Simulation summary

Calculations on the Cr$_\text{V}$ defect in scheelite-type scandium vanadate (No. 88) (1 of 4 replaced) with r²SCAN+rVV10 yield a substitution energy E$_{sub}$ of 2.58 eV.
With SevenNet-0 (machine-learned potential), we obtain for Ca$_4$MgTe$_5$ (No. 71) a K$_0$ of 40 GPa.
Calculations on the neutral V$_\text{W}$ defect (site 2 of 4) in W$_4$MoS$_7$Se$_3$ (No. 8) (30-atom host supercell) with r²SCAN+rVV10 (remark: doubtful: the moment doesn't fit the electron count, so bands are partly filled on this k-mesh) yield a total spin magnetic moment of the cell of 0.667 Bohr magnetons and a largest local spin magnetic moment μ$_{spin}$ of 0.095 Bohr magnetons.
Calculations on La$_4$Y$_4$Bi$_3$Sb (No. 107) with r²SCAN+D3(BJ)+SOC yield a DOS within ~0.4 eV of E$_F$ of 0.891 states/eV per atom and an energy of mixing ΔE$_{mix}$ (reference states: LaYBi and LaYSb, both in space group P4/nmm) of 0.897 meV/atom.
With r2SCAN meta-GGA, we obtain for Pt$_2$AgS$_3$ (No. 164) a cell volume per atom of 18.7 Å^3/atom.
With rev-vdW-DF2, we obtain for the Sb$_\text{W}$ defect in ε-Fe2N-type tungsten semicarbide (1 of 18 replaced) (remark: doubtful: it includes the strain energy of another functional's geometry) a substitution energy E$_{sub}$ of 4.02 eV.
Calculations on Li$_4$Sr$_2$AsPH$_2$ (No. 38) with GGA-PBEsol yield an effective mass of electrons of 0.75 m₀.
Calculations on the neutral Cu$_\text{Fe}$ defect in quadruple perovskite Fe$_4$Cu$_3$CdO$_{12}$ (40-atom host supercell) with r2SCAN meta-GGA (remark: doubtful) yield an avg. 1NN radial relaxation around the defect (+ outward, − inward) of 0.079 Å and a greatest distance moved by any host atom of 0.081 Å.
Calculations on the Sr$_3$RhIn$_3$Sn$_2$ (10$\bar{1}$0) surface (No. 189) (slab thickness = 6.7 Å) with GGA-PBEsol yield a work function of 3.43 eV.
With GGA-PBEsol, we obtain for the neutral Ni$_\text{Ir}$ defect in HfIrRhNi (No. 47) (32 atoms per supercell, pure elements as reference) an E$_{form}$ of 0.28 eV.
With SevenNet-l3i5 (machine-learned potential), we obtain for Hf3Co2NiSi3 (P3m1) a frequency of the lowest Γ-point optical mode (negative values denote imaginary frequencies) of 63.40 cm-1.
With vdW-DF3-opt2, we obtain for BaBi3 (Pm-3m) a DOS within ~0.2 eV of E$_F$ of 0.588 states/eV per atom.
Calculations on a thin film exposing the (100) face of ZrPd$_2$Cu (approximately 8 Å in thickness, {110}-oriented with respect to the parent tetragonal axes) with vdW-DF3-opt1 yield a work function of 4.43 eV.
With r2SCAN meta-GGA, we obtain for the Hf$_3$NbAl$_2$C$_2$ (11$\bar{2}$0) surface (No. 156) (slab thickness = 6.4 Å) a surface energy γ of 2.40 J/m².
With GGA-PBEsol, we obtain for Co substituting for Mn in Mn2B (I4/mcm) (1 in 16) (remark: doubtful) a total spin magnetic moment of the cell of 1.552 Bohr magnetons.
With GGA-PBEsol, we obtain for the neutral V$_\text{Mg}$ defect (site 1 of 2) in Mg$_2$CdZn$_3$O$_6$ (No. 6) (24-atom host supercell) (remark: doubtful: the moment doesn't fit the electron count, so bands are partly filled on this k-mesh) a total spin magnetic moment of the cell of 1.874 Bohr magnetons and a largest local spin magnetic moment μ$_{spin}$ of 0.333 Bohr magnetons.